First-principles data

ZnTe (F-43m, No. 216), Pb_Zn center, Δμi = 0 for all elements, relative to the elemental phases | HSE06 (remark: not checked against measurements) | defect formation energy with EF halfway between the VBM and CBM 1.90 eV | favored charge state for the Fermi level at the gap center 0.00 e | defect formation energy at the valence band maximum (q = +2) 1.08 eV | defect formation energy at the valence band maximum (q = +1) 1.25 eV | defect formation energy at the valence band maximum (q = 0) 1.90 eV